Computed values

r²SCAN-L run on RuTa2Si2 (C2/m), (100) face, 8.6 Å thin film finished: density of states within about 0.2 eV of the Fermi level = 0.756 states/eV per atom
SevenNet-l3i5 (machine-learned potential) run on Co2Ir (C2/m) finished: lowest optical phonon at the zone centre (negative if imaginary) = 75.10 cm⁻¹
r²SCAN+rVV10 run on CuLaCaTe3 (P2_1/m) finished: calculated smallest direct gap = 0.621 eV
HSE06 run on MgHg2ZnS4 (R3m), (11-20) surface, 10.1 Å film finished: electron affinity = 4.10 eV
PBEsol run on GaCuAu2Sc4 (R-3m), Zn_Ga, 1 of 4 replaced finished: density of states within about 0.4 eV of the Fermi level = 0.812 states/eV per atom
HSE06 run on InCu2Lu2 (P4/mbm), (100) face, 10.9 Å thin film finished: work function = 3.33 eV
PBEsol run on Ti2Al3Pt3 (Pmmn) finished: volume = 15.1 Å³ per atom
PBEsol run on Ba5SnS6 (C2/m) finished: calculated band gap = 1.70 eV